Calculated properties

When sodium tetrathioarsenate [I4̄3m] is calculated with PBEsol, the harmonic mean of the directional hole effective masses is 0.944 m_e.

When Sr₂LuAsO₆ [C2/m] is calculated with WC (remark: doubtful), the harmonic mean of the directional hole effective masses is 1.991 m_e.

When C20H28Se4 [P-1] is calculated with r2SCAN+D3(BJ), the harmonic mean of the directional hole effective masses is 1.207 m_e.

We ran LDA on plumbous oxide [P4/nmm] and found that its harmonic mean of the directional hole effective masses is 1.663 m_e.

We ran r2SCAN+D3(BJ) on BiIn₂ScTe₆ [Cm] (remark: doubtful) and found that its harmonic mean of the directional hole effective masses is 0.423 m_e.

When Cs₂TaOBr₅ [I4mm] (in the Cs₂TaOCl₅ lattice) is calculated with PBEsol, the harmonic mean of the directional hole effective masses is 0.854 m_e.

We ran EV93 on Ba₂CaSb₂ [P3̄m1] and found that its harmonic mean of the directional hole effective masses is 0.364 m_e.

When C₁₈H₁₀Br₂N₂ [P2₁/c] is calculated with rVV10, the harmonic mean of the directional hole effective masses is 2.720 m_e, the Voigt–Reuss–Hill shear modulus is 6.20 GPa, the Hill Young's modulus E_H is 16.53 GPa and the Poisson's ratio from the Hill-averaged bulk and shear moduli is 0.334.